At the PBEsol level, SnGeSiN4 [P21/m] shows a lowest q = 0 optical phonon frequency ν_opt (minus sign if imaginary) of 86.54 cm⁻¹.